Computed values

Calculations on hexagonal K₂Pb₃(CO₃)₃F₂ (No. 194) with r2SCAN+rVV10 yield a CBM effective mass of 0.60 mₑ. Calculations on triclinic C₈H₁₂Br₄Se (No. 2) with r2SCAN+rVV10 yield a C–H nearest-neighbor distance of 1.09 Å, a C–Br nearest-neighbor distance of 1.99 Å, a C–Se nearest-neighbor distance of 2.00 Å, a Se–Br nearest-neighbor distance of 2.52 Å and a Br–Br nearest-neighbor distance of 2.65 Å. With r2SCAN+rVV10, we obtain for C4H10NO5P (P-1) a hole eff. mass (11° from [110]) of 19 mₑ, a hole eff. mass (10° from [11̄0]) of 27 mₑ and a hole band mass in a direction inclined at 7° to [001] of 37 mₑ. With HSE06, we obtain for trigonal AcPtBr (No. 164) a computed minimum direct band gap of 1.37 eV, a computed band gap including spin-orbit coupling of 1.07 eV and a computed minimum vertical band gap in the presence of SOC of 1.32 eV. With r²SCAN, we obtain for orthorhombic CrCoAl₁₂ (No. 38) a bulk modulus B of 107 GPa. With r²SCAN, we obtain for CrCo2B4 (Immm) a volume per atom of 7.6 Å3/atom. With r²SCAN, we obtain for tetragonal TiCoPt₂ (No. 139) an E_form of -0.76 eV atom⁻¹. With r2SCAN+rVV10, we obtain for monoclinic Ba₆Au₃IBr₂ (No. 12) a per-atom electron population of the occupied Ba(5p) states of 6.0, a band center ε_5p − E_F of occupied Ba states of -14.59 eV, a per-atom electron population of the occupied Au(5d) states of 9.8, a band center ε_5d − E_F of occupied Au states of -4.91 eV, a per-atom electron population of the occupied I(5p) states of 5.7 and a band center ε_5p − E_F of occupied I states of -5.11 eV. Calculations on monoclinic MnCl₃ (No. 15) with r2SCAN+U+rVV10 yield an electron effective mass parallel to the layers of 7.8 mₑ, a density-of-states mass of conduction electrons of 15 mₑ, a conduction-band effective DOS at 300 K of 1.5e+21 per cm³, a CB1–CB2 separation within the CBM spin channel of 0.03 eV, an effective mass (holes) of 13 mₑ and a hole effective mass parallel to the layers of 14 mₑ. Calculations on tetragonal Ca₃In₁₂Sn (No. 123) with r²SCAN yield a ρλ along the worst axis of 23.4 ×10⁻¹⁶ Ω m². Calculations on triclinic C₂₆H₂₀N₂O₂S₄ (No. 2) with r2SCAN+rVV10 yield a mean net atomic charge of C from Bader analysis of 0.11 e, a mean net atomic charge of H from Bader analysis of 0.05 e, a mean net atomic charge of O from Bader analysis of -1.20 e, a mean net atomic charge of N from Bader analysis of -1.29 e and a mean net atomic charge of S from Bader analysis of 0.27 e. With r²SCAN, we obtain for trigonal Sr₄Rh₂HfO₉ (No. 150) an energy above the convex hull of 0.0 meV atom⁻¹, an E_coh of 5.74 eV atom⁻¹, a density of 6.61 g cm⁻³ and an E_form (SOC) of -2.617 eV atom⁻¹.